Calculated properties

* trigonal MoW3S7Te (No. 156): HSE06+D3(BJ) calculated minimum vertical band gap 1.307 eV